Relaxed structures from a DFT study of Al on Si's site at the C core of the basal 90° Shockley partial in SiC (P63mc)

They can include metastable forms and reference structures, such as a clean host or a free molecule. Learned potentials proposed many of the starting structures, and made any amorphous part.

The defect in the dipole's cell (AlC448Si447, charge -1), relaxed in r2SCAN:
896
Lattice="19.5304 -20.1947 -1.4829 17.7455 20.1947 1.5496 0 0 12.3107" pbc="T T T"
C 6.995 -2.975 -0.082
Si 5.328 -2.251 -0.104
C 19.103 -17.97 -0.037
Si 20.902 -17.346 -0.037
C 20.984 -15.451 -0.012
C 15.689 -15.426 -0.016
Si 17.463 -14.802 -0.01
Si 22.777 -14.827 -0.004
C 17.5 -12.909 0.012
C 22.815 -12.92 0.023
Si 15.737 -12.277 0.013
Si 21.042 -12.286 0.02
Si 26.389 -12.313 0.047
C 10.429 -10.418 0.023
C 15.737 -10.399 0.033
C 21.052 -10.391 0.04
Si 13.963 -9.78 0.033
Si 19.272 -9.76 0.041
Si 24.619 -9.747 0.05
C 8.649 -7.953 0.004
Si 10.423 -7.354 0.036
C 31.812 -5.316 0.027
Si 6.938 -4.846 -0.038
Si 28.179 -4.575 0.036
C 33.735 -2.811 -0.01
C 28.169 -2.601 0.001
Si 31.967 -2.15 -0.025
C 26.399 -10.394 0.053
C 13.944 -7.905 0.053
C 19.251 -7.864 0.061
C 24.616 -7.83 0.065
C 29.973 -7.823 0.052
Si 15.696 -7.259 0.061
Si 21.022 -7.231 0.067
Si 26.399 -7.177 0.067
C 10.417 -5.514 0.062
C 15.648 -5.377 0.087
C 20.969 -5.339 0.089
C 26.384 -5.255 0.081
Si 12.139 -4.818 0.083
Si 17.392 -4.727 0.093
Si 22.737 -4.693 0.096
C 12.087 -2.935 0.136
C 17.285 -2.835 0.12
C 22.622 -2.799 0.126
Si 15.486 -2.22 0.129
Si 20.793 -2.187 0.121
Si 26.225 -2.075 0.133
C 20.576 -0.304 0.14
Si 18.767 0.322 0.131
Si 10.315 -2.411 0.152
C 15.256 -0.333 0.156
Si 13.421 0.274 0.197
Si 24.046 0.369 0.197
C 25.841 -0.22 0.302
C 9.894 -0.568 0.457
C 8.304 -0.555 1.1
C 29.621 -0.195 1.301
C 4.428 -2.875 1.447
Si 7.89 -2.392 1.436
Si 2.71 -2.213 1.449
C 2.926 -0.317 1.41
Si 4.757 0.293 1.363
Si 31.411 0.386 1.423
C 4.937 2.186 1.429
Si 6.78 2.769 1.439
Si 18.245 -17.333 1.504
C 23.656 -15.469 1.531
C 18.328 -15.442 1.525
Si 14.833 -14.778 1.526
Si 20.111 -14.812 1.531
C 14.857 -12.896 1.548
Si 7.77 -7.346 1.535
C 7.781 -5.493 1.517
C 30.998 -2.759 1.528
Si 34.669 -2.185 1.523
Si 29.209 -2.051 1.499
C 34.878 -0.292 1.486
Si 36.683 0.333 1.497
C 31.586 2.274 1.496
Si 33.36 2.881 1.509
Si 28.166 3.019 1.524
C 6.819 4.681 1.496
C 28.179 4.867 1.54
Si 29.948 5.45 1.537
Si 10.43 10.44 1.544
C 15.8 12.31 1.53
C 21.1 12.283 1.533
Si 17.585 12.932 1.526
Si 22.874 12.89 1.533
Si 12.242 12.975 1.528
C 17.644 14.825 1.504
C 22.908 14.764 1.509
Si 14.099 15.485 1.502
Si 19.436 15.452 1.498
C 19.551 17.35 1.467
Si 17.81 17.995 1.467
C 20.152 -12.913 1.555
C 25.488 -12.943 1.578
Si 13.091 -12.273 1.55
Si 18.383 -12.283 1.555
Si 23.713 -12.295 1.568
C 13.089 -10.409 1.567
C 18.389 -10.395 1.575
C 23.725 -10.388 1.584
Si 11.314 -9.807 1.565
Si 16.613 -9.765 1.576
Si 21.942 -9.754 1.584
Si 27.291 -9.746 1.595
C 11.304 -7.949 1.576
C 16.59 -7.877 1.597
C 21.929 -7.851 1.602
C 27.296 -7.817 1.602
Si 13.054 -7.297 1.592
Si 18.352 -7.243 1.603
Si 23.707 -7.209 1.608
Si 29.08 -7.17 1.59
C 13.022 -5.426 1.62
C 18.298 -5.356 1.627
C 23.666 -5.31 1.628
C 29.092 -5.235 1.577
Si 9.547 -4.911 1.597
Si 14.752 -4.752 1.63
Si 20.054 -4.714 1.633
Si 30.924 -4.659 1.563
Si 25.445 -4.645 1.631
C 21.249 2.229 1.647
C 26.43 2.388 1.638
Si 17.699 2.836 1.642
Si 22.986 2.876 1.646
C 12.237 4.675 1.606
C 17.615 4.726 1.613
C 22.921 4.76 1.611
Si 8.626 5.291 1.564
Si 14.02 5.331 1.605
Si 19.378 5.365 1.608
Si 24.663 5.431 1.596
C 8.635 7.224 1.558
C 13.992 7.241 1.58
C 19.339 7.258 1.584
C 24.643 7.3 1.577
C 29.954 7.318 1.558
Si 12.204 7.865 1.571
Si 17.559 7.879 1.579
Si 22.869 7.895 1.579
Si 28.18 7.921 1.561
C 12.207 9.78 1.551
C 17.551 9.771 1.557
C 22.857 9.766 1.562
Si 15.777 10.408 1.551
Si 21.09 10.398 1.555
Si 26.398 10.382 1.564
C 9.559 -3.082 1.675
C 14.656 -2.86 1.664
C 19.938 -2.821 1.658
C 25.352 -2.746 1.669
Si 12.867 -2.262 1.679
Si 18.128 -2.202 1.658
Si 23.487 -2.157 1.67
C 17.921 -0.316 1.672
C 23.219 -0.279 1.722
Si 16.103 0.308 1.684
Si 21.417 0.338 1.683
C 10.511 2.09 1.655
C 15.939 2.203 1.653
Si 12.303 2.768 1.651
C 12.577 -0.376 1.766
Si 10.702 0.186 1.895
Si 26.623 0.543 1.883
Si 7.494 0.204 2.744
Si 28.832 0.547 2.805
C 5.616 -0.359 2.874
C 19.103 -17.97 3.041
Si 20.902 -17.346 3.041
Si 6.938 -4.85 3.042
C 7.007 -2.978 2.989
Si 5.331 -2.254 2.971
C 32.236 -0.263 2.976
Si 2.072 0.321 2.957
Si 34.036 0.349 3.02
C 7.684 2.107 2.969
C 2.24 2.214 2.98
C 34.205 2.239 3.046
C 29.008 2.393 3.041
Si 4.057 2.826 2.976
Si 30.767 2.942 3.043
Si 5.931 5.333 3.035
C 14.975 14.841 3.044
C 20.288 14.807 3.043
Si 22.071 15.424 3.038
Si 16.779 15.465 3.039
C 16.893 17.363 3.012
C 20.983 -15.451 3.066
C 15.689 -15.426 3.061
Si 17.463 -14.802 3.068
Si 22.777 -14.827 3.074
C 17.5 -12.909 3.09
C 22.815 -12.92 3.1
Si 15.736 -12.277 3.091
Si 21.042 -12.287 3.098
Si 26.389 -12.313 3.124
C 10.429 -10.419 3.1
C 15.737 -10.399 3.11
C 21.053 -10.391 3.118
C 26.399 -10.394 3.13
Si 13.963 -9.779 3.11
Si 19.272 -9.76 3.118
Si 24.619 -9.747 3.128
C 8.649 -7.953 3.081
C 13.943 -7.903 3.128
C 19.252 -7.864 3.139
C 24.616 -7.83 3.143
C 29.973 -7.823 3.13
Si 10.422 -7.356 3.113
Si 15.696 -7.259 3.138
Si 21.022 -7.231 3.145
Si 26.399 -7.177 3.145
C 10.414 -5.51 3.136
C 31.812 -5.316 3.104
Si 28.179 -4.575 3.114
C 33.735 -2.811 3.068
C 28.169 -2.601 3.079
Si 31.967 -2.15 3.053
Si 9.545 2.692 3.144
C 9.527 4.63 3.121
C 25.545 4.83 3.136
C 30.812 4.815 3.071
Si 11.32 5.296 3.135
Si 16.708 5.353 3.146
Si 22.03 5.381 3.146
Si 27.3 5.465 3.09
C 11.31 7.223 3.112
C 16.671 7.252 3.121
C 21.996 7.267 3.122
C 27.295 7.324 3.099
Si 9.531 7.867 3.096
Si 14.884 7.873 3.115
Si 20.22 7.884 3.119
Si 25.52 7.913 3.112
C 9.537 9.792 3.084
C 14.882 9.773 3.094
C 20.208 9.767 3.098
C 25.511 9.771 3.105
Si 13.105 10.417 3.087
Si 18.439 10.404 3.092
Si 23.739 10.388 3.098
C 13.127 12.33 3.07
C 18.457 12.299 3.069
C 23.74 12.259 3.078
Si 14.92 12.945 3.065
Si 20.236 12.919 3.067
C 15.647 -5.376 3.164
C 20.97 -5.339 3.167
C 26.384 -5.255 3.159
Si 12.14 -4.818 3.162
Si 17.392 -4.728 3.169
Si 22.738 -4.693 3.174
C 12.087 -2.933 3.21
C 17.281 -2.835 3.194
C 22.623 -2.799 3.204
Si 10.32 -2.406 3.229
Si 15.481 -2.22 3.204
Si 20.794 -2.187 3.199
Si 26.225 -2.075 3.211
C 15.255 -0.333 3.233
C 20.576 -0.304 3.218
Si 18.768 0.323 3.209
C 13.245 2.172 3.203
C 18.605 2.215 3.185
C 23.866 2.259 3.191
Si 15.017 2.817 3.186
Si 20.356 2.851 3.181
Si 25.569 2.97 3.175
C 14.935 4.711 3.15
C 20.276 4.737 3.152
Si 13.423 0.276 3.279
Si 24.046 0.369 3.274
C 25.841 -0.22 3.379
C 9.896 -0.569 3.533
C 8.306 -0.558 4.177
C 29.621 -0.195 4.379
Si 4.759 0.292 4.44
C 4.429 -2.875 4.52
Si 7.89 -2.395 4.516
Si 2.71 -2.213 4.524
C 2.927 -0.317 4.486
Si 31.411 0.386 4.501
C 4.937 2.185 4.506
Si 6.78 2.766 4.517
C 19.548 17.349 4.544
Si 17.808 17.996 4.545
C 18.003 19.892 4.519
Si 18.245 -17.333 4.582
C 23.657 -15.47 4.609
C 18.328 -15.442 4.603
Si 14.833 -14.778 4.604
Si 20.111 -14.812 4.608
C 14.857 -12.896 4.626
C 20.151 -12.913 4.632
Si 13.092 -12.273 4.627
Si 18.383 -12.283 4.633
Si 23.713 -12.295 4.645
C 13.089 -10.41 4.644
Si 11.314 -9.808 4.641
Si 7.769 -7.348 4.614
C 7.78 -5.495 4.596
Si 30.924 -4.659 4.64
C 30.998 -2.759 4.606
Si 34.669 -2.185 4.601
Si 29.209 -2.051 4.577
C 34.878 -0.292 4.564
Si 36.683 0.333 4.575
C 31.586 2.274 4.574
Si 33.36 2.881 4.587
Si 28.166 3.02 4.602
C 6.82 4.679 4.573
C 28.179 4.867 4.618
Si 8.627 5.289 4.641
Si 29.948 5.45 4.615
C 8.636 7.223 4.634
C 29.954 7.317 4.636
Si 12.204 7.865 4.649
Si 28.18 7.92 4.639
C 12.207 9.78 4.629
C 17.55 9.771 4.635
C 22.857 9.766 4.639
Si 10.43 10.44 4.622
Si 15.777 10.408 4.629
Si 21.09 10.398 4.633
Si 26.398 10.381 4.642
C 15.8 12.31 4.607
C 21.1 12.283 4.61
Si 17.585 12.932 4.604
Si 22.874 12.889 4.611
Si 12.242 12.975 4.606
C 17.643 14.824 4.582
C 22.908 14.764 4.586
Si 14.099 15.485 4.579
Si 19.435 15.452 4.576
C 25.488 -12.943 4.656
C 18.389 -10.395 4.653
C 23.726 -10.388 4.662
Si 16.613 -9.765 4.653
Si 21.942 -9.755 4.661
Si 27.292 -9.746 4.673
C 11.304 -7.951 4.651
C 16.59 -7.877 4.674
C 21.929 -7.851 4.68
C 27.296 -7.817 4.68
Si 13.054 -7.298 4.669
Si 18.352 -7.243 4.68
Si 23.707 -7.209 4.686
Si 29.08 -7.17 4.668
C 13.021 -5.427 4.696
C 18.298 -5.356 4.703
C 23.666 -5.31 4.706
C 29.092 -5.235 4.654
Si 9.546 -4.916 4.676
Si 14.752 -4.752 4.707
Si 20.054 -4.714 4.71
Si 25.445 -4.645 4.709
C 9.558 -3.087 4.727
C 14.655 -2.86 4.739
C 19.938 -2.821 4.734
C 25.352 -2.746 4.747
Si 18.128 -2.202 4.734
Si 23.487 -2.157 4.748
C 17.92 -0.316 4.749
C 10.509 2.088 4.73
C 15.938 2.203 4.73
C 21.249 2.229 4.725
C 26.43 2.388 4.716
Si 12.302 2.766 4.729
Si 17.699 2.836 4.72
Si 22.986 2.876 4.724
C 12.237 4.674 4.684
C 17.615 4.726 4.69
C 22.921 4.76 4.689
Si 14.019 5.33 4.683
Si 19.378 5.365 4.686
Si 24.663 5.431 4.674
C 13.992 7.241 4.657
C 19.339 7.258 4.661
C 24.643 7.299 4.654
Si 17.558 7.879 4.657
Si 22.869 7.895 4.656
Si 12.866 -2.263 4.763
C 12.576 -0.378 4.845
C 23.219 -0.279 4.8
Si 16.102 0.308 4.763
Si 21.417 0.338 4.761
Si 10.7 0.182 4.979
Si 26.623 0.543 4.961
Si 7.494 0.203 5.825
Si 28.832 0.547 5.883
Si 5.329 -2.254 6.046
C 5.615 -0.358 5.95
Si 2.073 0.321 6.034
C 7.685 2.107 6.046
C 19.103 -17.97 6.118
Si 20.902 -17.346 6.119
C 20.984 -15.451 6.143
C 15.689 -15.426 6.139
Si 17.463 -14.802 6.145
Si 6.936 -4.851 6.121
C 6.996 -2.979 6.059
C 33.735 -2.811 6.146
Si 31.967 -2.15 6.131
C 32.236 -0.263 6.053
Si 34.036 0.349 6.098
C 2.24 2.213 6.058
C 34.205 2.239 6.124
C 29.008 2.393 6.119
Si 4.057 2.825 6.054
Si 30.767 2.942 6.121
C 30.812 4.814 6.148
Si 5.931 5.332 6.113
C 13.127 12.33 6.147
C 18.457 12.299 6.147
Si 14.92 12.945 6.143
Si 20.235 12.919 6.145
C 14.975 14.841 6.122
C 20.288 14.807 6.12
Si 22.071 15.423 6.116
Si 16.779 15.465 6.117
C 16.893 17.363 6.09
Si 22.777 -14.827 6.151
C 17.5 -12.909 6.168
C 22.815 -12.921 6.178
Si 15.737 -12.277 6.169
Si 21.042 -12.287 6.176
Si 26.39 -12.314 6.202
C 10.429 -10.419 6.178
C 15.737 -10.399 6.188
C 21.053 -10.391 6.195
C 26.399 -10.394 6.208
Si 13.963 -9.78 6.187
Si 19.272 -9.76 6.196
Si 24.619 -9.747 6.205
C 8.648 -7.956 6.158
C 13.943 -7.905 6.204
C 19.251 -7.864 6.216
C 24.616 -7.83 6.221
C 29.973 -7.823 6.207
Si 10.423 -7.359 6.189
Si 15.696 -7.259 6.215
Si 21.022 -7.231 6.222
Si 26.399 -7.177 6.222
C 10.416 -5.521 6.208
C 15.648 -5.377 6.24
C 20.969 -5.339 6.244
C 26.384 -5.255 6.237
C 31.812 -5.316 6.182
Si 12.138 -4.821 6.241
Si 17.392 -4.727 6.246
Si 28.179 -4.575 6.192
C 28.169 -2.601 6.156
Si 9.547 2.693 6.222
C 9.527 4.631 6.197
C 14.935 4.71 6.228
C 20.275 4.737 6.23
C 25.545 4.83 6.213
Si 11.32 5.296 6.213
Si 16.708 5.352 6.224
Si 22.03 5.381 6.223
Si 27.3 5.465 6.168
C 11.31 7.223 6.189
C 16.671 7.252 6.199
C 21.996 7.266 6.199
C 27.295 7.324 6.177
Si 9.531 7.866 6.174
Si 14.884 7.873 6.193
Si 20.22 7.883 6.196
Si 25.52 7.912 6.189
C 9.537 9.791 6.162
C 14.882 9.773 6.171
C 20.207 9.767 6.175
C 25.511 9.771 6.182
Si 13.105 10.417 6.165
Si 18.439 10.404 6.17
Si 23.739 10.387 6.175
C 23.74 12.258 6.155
Si 22.737 -4.693 6.252
C 12.086 -2.937 6.286
C 17.285 -2.835 6.268
C 22.622 -2.799 6.282
Si 10.312 -2.418 6.304
Si 15.486 -2.219 6.278
Si 20.793 -2.187 6.276
Si 26.225 -2.075 6.288
C 15.253 -0.333 6.309
C 20.576 -0.304 6.296
Si 18.767 0.322 6.287
C 13.244 2.17 6.28
C 18.605 2.215 6.263
C 23.866 2.259 6.269
Si 15.016 2.815 6.264
Si 20.355 2.85 6.259
Si 25.569 2.97 6.253
Si 13.417 0.273 6.364
Si 24.046 0.369 6.352
C 25.841 -0.22 6.457
C 9.892 -0.572 6.611
C 8.302 -0.563 7.254
C 29.621 -0.195 7.457
Si 4.759 0.291 7.518
C 4.435 -2.875 7.601
Si 7.897 -2.405 7.585
Si 2.714 -2.214 7.604
C 2.927 -0.318 7.564
C 34.879 -0.292 7.642
Si 31.411 0.386 7.578
C 4.938 2.185 7.584
Si 6.781 2.766 7.595
C 19.552 17.349 7.622
Si 17.81 17.995 7.623
C 18.004 19.892 7.596
Si 18.245 -17.333 7.66
C 23.657 -15.47 7.686
C 18.328 -15.442 7.681
Si 14.833 -14.777 7.682
Si 20.111 -14.812 7.686
C 14.857 -12.896 7.704
C 20.151 -12.913 7.71
C 25.488 -12.943 7.733
Si 13.091 -12.272 7.705
Si 18.383 -12.283 7.71
Si 23.713 -12.295 7.723
C 13.089 -10.408 7.722
C 18.389 -10.395 7.73
C 23.725 -10.388 7.739
Si 11.313 -9.806 7.721
Si 16.613 -9.765 7.731
Si 21.942 -9.754 7.739
C 11.303 -7.948 7.731
Si 7.766 -7.351 7.692
Si 13.054 -7.298 7.745
Si 29.08 -7.17 7.745
C 7.774 -5.505 7.673
C 29.092 -5.235 7.732
Si 9.54 -4.916 7.745
Si 30.924 -4.659 7.718
C 9.525 -3.121 7.744
C 30.998 -2.759 7.684
Si 34.669 -2.185 7.678
Si 29.209 -2.051 7.655
Si 36.683 0.333 7.653
C 31.586 2.274 7.652
Si 33.36 2.881 7.665
Si 28.166 3.019 7.68
C 6.82 4.679 7.65
C 28.179 4.867 7.695
Si 8.628 5.288 7.719
Si 29.948 5.45 7.693
C 8.636 7.223 7.712
C 13.992 7.241 7.735
C 19.339 7.257 7.739
C 24.643 7.299 7.732
C 29.954 7.317 7.713
Si 12.204 7.865 7.726
Si 17.558 7.879 7.734
Si 22.869 7.894 7.734
Si 28.18 7.921 7.717
C 12.207 9.78 7.707
C 17.551 9.771 7.712
C 22.856 9.764 7.717
Si 10.43 10.44 7.7
Si 15.777 10.408 7.706
Si 21.09 10.397 7.711
Si 26.398 10.38 7.72
C 15.8 12.31 7.685
C 21.099 12.283 7.688
Si 17.585 12.932 7.682
Si 22.873 12.888 7.689
Si 12.242 12.975 7.684
C 17.644 14.824 7.659
C 22.907 14.762 7.663
Si 14.099 15.485 7.657
Si 19.436 15.452 7.654
Si 27.292 -9.746 7.75
C 16.589 -7.876 7.752
C 21.929 -7.851 7.758
C 27.296 -7.817 7.757
Si 18.351 -7.242 7.758
Si 23.706 -7.209 7.763
C 13.024 -5.434 7.77
C 18.296 -5.356 7.781
C 23.666 -5.31 7.784
Si 14.751 -4.75 7.782
Si 20.053 -4.714 7.788
Si 25.445 -4.645 7.787
C 14.668 -2.859 7.806
C 19.936 -2.821 7.812
C 25.351 -2.746 7.825
Si 12.87 -2.274 7.848
Si 18.125 -2.203 7.812
Si 23.486 -2.157 7.825
C 17.919 -0.317 7.827
Si 16.101 0.306 7.841
Si 21.417 0.338 7.839
C 10.51 2.095 7.801
C 15.937 2.201 7.808
C 21.248 2.229 7.803
C 26.43 2.388 7.794
Si 12.299 2.767 7.805
Si 17.698 2.836 7.797
Si 22.986 2.876 7.802
C 12.238 4.675 7.762
C 17.614 4.726 7.768
C 22.921 4.76 7.766
Si 14.019 5.331 7.761
Si 19.378 5.364 7.763
Si 24.663 5.431 7.751
C 12.566 -0.381 7.926
C 23.218 -0.279 7.877
Si 26.623 0.543 8.039
Si 10.673 0.183 8.073
Si 7.495 0.204 8.904
C 5.614 -0.359 9.027
Si 28.832 0.547 8.96
C 7.016 -2.978 9.148
Si 5.341 -2.254 9.127
C 32.237 -0.263 9.131
Si 2.073 0.32 9.112
C 7.686 2.109 9.124
C 2.24 2.213 9.135
Si 4.058 2.825 9.131
C 19.103 -17.97 9.196
Si 20.902 -17.346 9.196
C 20.984 -15.451 9.221
C 15.689 -15.426 9.217
Si 17.463 -14.802 9.223
Si 22.777 -14.827 9.229
C 17.5 -12.909 9.245
Si 15.736 -12.276 9.246
C 8.649 -7.953 9.237
Si 6.942 -4.85 9.198
C 33.735 -2.811 9.224
C 28.169 -2.601 9.234
Si 31.968 -2.15 9.209
Si 34.036 0.349 9.175
C 34.205 2.239 9.201
C 29.008 2.393 9.197
Si 30.767 2.942 9.198
C 30.812 4.815 9.226
Si 5.932 5.333 9.19
Si 27.3 5.465 9.245
C 9.537 9.791 9.239
C 14.883 9.774 9.249
Si 13.105 10.417 9.243
Si 18.439 10.404 9.247
C 13.127 12.33 9.225
C 18.458 12.299 9.224
C 23.737 12.255 9.233
Si 14.92 12.945 9.22
Si 20.236 12.919 9.222
C 14.975 14.841 9.199
C 20.289 14.807 9.198
Si 22.073 15.423 9.195
Si 16.779 15.465 9.194
C 16.893 17.363 9.168
C 22.815 -12.921 9.256
Si 21.042 -12.286 9.253
Si 26.389 -12.313 9.28
C 10.429 -10.419 9.256
C 15.737 -10.399 9.266
C 21.052 -10.391 9.273
C 26.399 -10.394 9.286
Si 13.963 -9.779 9.265
Si 19.272 -9.76 9.274
Si 24.619 -9.747 9.283
C 13.942 -7.904 9.284
C 19.251 -7.864 9.294
C 24.616 -7.83 9.299
C 29.973 -7.823 9.285
Si 10.421 -7.345 9.269
Si 15.694 -7.257 9.293
Si 21.022 -7.231 9.3
Si 26.399 -7.177 9.3
C 10.414 -5.502 9.292
C 15.646 -5.376 9.319
C 20.969 -5.339 9.322
C 26.384 -5.255 9.314
C 31.812 -5.316 9.26
Si 12.15 -4.811 9.317
Si 17.39 -4.727 9.325
Si 22.737 -4.693 9.329
Si 28.179 -4.575 9.269
C 17.28 -2.836 9.35
C 18.605 2.215 9.34
C 23.866 2.259 9.347
Si 9.55 2.689 9.3
Si 15.014 2.815 9.341
Si 20.355 2.85 9.337
Si 25.569 2.97 9.331
C 9.528 4.631 9.277
C 14.935 4.711 9.306
C 20.275 4.737 9.307
C 25.545 4.83 9.291
Si 11.321 5.298 9.291
Si 16.708 5.352 9.301
Si 22.03 5.381 9.301
C 11.311 7.224 9.267
C 16.672 7.252 9.277
C 21.996 7.266 9.277
C 27.295 7.324 9.254
Si 9.531 7.867 9.251
Si 14.885 7.873 9.271
Si 20.22 7.883 9.274
Si 25.52 7.913 9.267
C 20.208 9.767 9.253
C 25.511 9.771 9.26
Si 23.738 10.385 9.253
C 12.169 -2.971 9.365
C 22.621 -2.799 9.36
Al 10.33 -2.393 9.368
Si 15.478 -2.223 9.359
Si 20.792 -2.187 9.354
Si 26.224 -2.075 9.366
C 15.252 -0.335 9.387
C 20.576 -0.304 9.373
Si 13.416 0.273 9.434
Si 18.767 0.321 9.364
Si 24.046 0.369 9.43
C 13.242 2.172 9.358
C 25.841 -0.22 9.535
C 9.851 -0.479 9.698
C 8.291 -0.54 10.346
C 29.621 -0.195 10.534
C 2.927 -0.317 10.642
Si 4.76 0.291 10.595
Si 18.245 -17.333 10.737
C 4.434 -2.875 10.677
Si 7.907 -2.39 10.681
Si 2.714 -2.214 10.68
Si 29.209 -2.051 10.732
C 34.879 -0.292 10.719
Si 36.683 0.333 10.731
Si 31.411 0.386 10.656
C 4.938 2.185 10.661
C 31.586 2.274 10.729
Si 6.782 2.767 10.672
Si 33.36 2.881 10.742
C 6.82 4.68 10.728
C 17.644 14.824 10.737
C 22.909 14.764 10.742
Si 14.099 15.485 10.735
Si 19.436 15.452 10.732
C 19.552 17.349 10.7
Si 17.811 17.995 10.7
C 18.005 19.892 10.674
C 23.657 -15.47 10.764
C 18.328 -15.442 10.758
Si 14.833 -14.777 10.759
Si 20.111 -14.812 10.764
C 14.857 -12.896 10.781
C 20.151 -12.913 10.788
C 25.488 -12.943 10.811
Si 13.091 -12.272 10.783
Si 18.383 -12.283 10.788
Si 23.713 -12.295 10.8
C 13.088 -10.408 10.8
C 18.389 -10.395 10.808
C 23.725 -10.388 10.817
Si 11.313 -9.805 10.797
Si 16.613 -9.765 10.809
Si 21.942 -9.754 10.817
Si 27.291 -9.746 10.828
C 11.303 -7.948 10.808
C 16.589 -7.876 10.829
C 21.929 -7.85 10.835
C 27.296 -7.817 10.835
Si 7.77 -7.346 10.768
Si 13.054 -7.298 10.827
Si 18.351 -7.242 10.836
Si 23.706 -7.209 10.841
Si 29.08 -7.17 10.823
C 7.781 -5.497 10.751
C 29.092 -5.235 10.81
Si 9.546 -4.895 10.839
Si 30.924 -4.659 10.796
C 30.998 -2.759 10.761
Si 34.669 -2.185 10.756
Si 28.166 3.02 10.758
C 12.24 4.68 10.84
C 17.614 4.726 10.846
C 22.921 4.76 10.844
C 28.179 4.867 10.773
Si 8.628 5.289 10.796
Si 14.021 5.334 10.838
Si 19.378 5.364 10.841
Si 24.663 5.431 10.829
Si 29.948 5.45 10.771
C 8.636 7.224 10.79
C 13.993 7.243 10.813
C 19.339 7.257 10.817
C 24.643 7.299 10.81
C 29.954 7.318 10.791
Si 12.204 7.865 10.804
Si 17.559 7.879 10.812
Si 22.869 7.894 10.812
Si 28.18 7.921 10.795
C 12.207 9.781 10.784
C 17.551 9.771 10.79
C 22.856 9.764 10.795
Si 10.43 10.44 10.777
Si 15.777 10.408 10.784
Si 21.09 10.398 10.789
Si 26.399 10.382 10.798
C 15.8 12.31 10.763
C 21.1 12.283 10.766
Si 17.585 12.932 10.76
Si 22.874 12.889 10.767
Si 12.242 12.975 10.761
C 13.024 -5.435 10.857
C 18.296 -5.356 10.859
C 23.666 -5.31 10.861
Si 14.751 -4.75 10.864
Si 20.053 -4.714 10.865
Si 25.445 -4.645 10.865
C 14.667 -2.859 10.907
C 19.936 -2.821 10.89
C 25.351 -2.746 10.902
Si 12.868 -2.274 10.904
Si 18.125 -2.203 10.89
Si 23.486 -2.157 10.903
C 17.92 -0.317 10.905
Si 16.101 0.306 10.917
Si 21.417 0.338 10.916
C 10.518 2.112 10.899
C 15.937 2.202 10.885
C 21.248 2.229 10.881
C 26.43 2.388 10.872
Si 12.304 2.775 10.887
Si 17.698 2.836 10.875
Si 22.986 2.876 10.879
C 9.533 -3.097 10.965
C 12.573 -0.38 10.998
C 23.218 -0.279 10.955
Si 10.696 0.2 11.126
Si 26.623 0.543 11.116
Si 7.487 0.208 11.976
Si 28.832 0.547 12.038
C 5.611 -0.357 12.11
C 32.236 -0.263 12.208
Si 2.073 0.321 12.189
C 7.685 2.112 12.205
C 2.24 2.213 12.213
Si 4.058 2.825 12.208
C 16.893 17.363 12.245
Si 34.036 0.349 12.253
C 34.205 2.239 12.279
C 29.008 2.393 12.274
Si 30.767 2.942 12.276
C 30.812 4.815 12.304
Si 5.931 5.333 12.268
Si 27.3 5.466 12.323
C 11.311 7.224 12.345
C 27.295 7.324 12.332
Si 9.531 7.867 12.329
Si 14.885 7.873 12.349
Si 25.52 7.913 12.345
C 9.537 9.792 12.317
C 14.882 9.774 12.327
C 20.208 9.767 12.331
C 25.511 9.771 12.338
Si 13.105 10.417 12.32
Si 18.439 10.404 12.325
Si 23.739 10.387 12.331
C 13.127 12.33 12.303
C 18.458 12.3 12.302
C 23.74 12.258 12.311
Si 14.92 12.945 12.298
Si 20.236 12.919 12.3
C 14.975 14.841 12.277
C 20.289 14.808 12.276
Si 22.073 15.424 12.272
Si 16.779 15.465 12.272
C 13.247 2.172 12.436
C 18.605 2.215 12.418
C 23.866 2.259 12.424
Si 9.547 2.7 12.379
Si 15.017 2.816 12.419
Si 20.355 2.851 12.414
Si 25.569 2.97 12.408
C 9.526 4.636 12.357
C 14.936 4.711 12.384
C 20.275 4.737 12.385
C 25.545 4.83 12.369
Si 11.32 5.299 12.368
Si 16.709 5.353 12.379
Si 22.03 5.381 12.379
C 16.672 7.252 12.354
C 21.996 7.266 12.355
Si 20.22 7.884 12.352
C 18.004 19.892 13.752
